crystal	system	method	remark	Al 2p3/2 BE (vs. E_vac of the adsorbate-free surface, one-point calibration to experiment) [eV]
α-Al2O3 with a hydroxylated (0001) facet carrying terminal OH at 5.1 nm⁻² and bridged OH at 5.1 nm⁻²	surface Al atom (bonded to 3 O, and to Cl of the adsorbate; 1.7 Å below the adsorbate-free surface's top heavy atom) beside reacted BCl3 (split into BCl2 (on O) and Cl (on Al)), surface concentration Γ = 0.73 nm⁻²	HSE06 ΔSCF on r2SCAN+rVV10 geometries	its lab check passed, but had no case like this; its calibration, in a metal, may not carry over; other products may be lower	79.78